{"compound": "CdMg2O4Zn", "space_group": "Amm2", "method": "PBEsol", "polycrystalline transverse sound velocity [km/s]": 2.692, "elastic Debye temperature θ_D [K]": 385.7}
{"compound": "AlN", "space_group": "F-43m", "method": "evGW0@r2SCAN", "calculated electronic band gap [eV]": 5.16, "expt.": "band gap 5.34 eV (zincblende)"}
{"compound": "fcc gold", "system": "+3% [110] uniaxial strain", "method": "PBEsol", "electrical resistivity at 300 K [uOhm cm]": 2.5, "expt.": "unstrained Au (fcc, Fm-3m): resistivity 2.35 μΩ cm (293 K)"}
{"compound": "CSi7", "space_group": "P-4m2", "system": "+1% (001) biaxial strain", "method": "M06-SX", "remark": "doubtful", "calculated lowest direct band-gap energy E_dir [eV]": 0.265}
{"compound": "FePo6Sc5", "space_group": "P-31m", "method": "HSE06", "remark": "not the ground state", "calculated electronic band gap [eV]": 0.00}
{"compound": "CaO2Zn", "space_group": "P-4m2", "method": "PBEsol", "ΔH_f [eV/atom]": -2.14}
{"compound": "Co4Cu3Ti", "space_group": "I4/mmm", "method": "r2SCAN", "remark": "doubtful", "lowest ω_opt(Γ) (< 0 if imaginary) [cm⁻¹]": 135.1}
{"compound": "beta-Nb2C", "space_group": "P-31m", "method": "PBEsol", "ΔH_f [eV/atom]": -0.56, "expt.": "Nb2C (phase not stated): formation enthalpy -195 kJ/mol, or -0.6737 eV/atom (298 K)"}
{"compound": "Cd4MgO5", "space_group": "I4/m", "system": "+2% (100) biaxial strain", "method": "HSE06", "remark": "without LO-TO splitting", "highest phonon wavenumber at q = 0 (without LO–TO splitting) [cm⁻¹]": 459}
{"compound": "C3GaNb2Ti", "space_group": "R3m", "method": "r2SCAN", "ΔH_f [eV/atom]": -0.17}
{"compound": "MgCd4Te5", "space_group": "I-4m2", "method": "r2SCANh", "calculated lowest direct band-gap energy E_dir [eV]": 1.972}
{"compound": "AuBiF6", "space_group": "Fm-3m", "method": "MACE-MPA-0 (machine-learned potential)", "remark": "without LO-TO splitting", "highest phonon wavenumber at q = 0 (without LO–TO splitting) [cm⁻¹]": 459}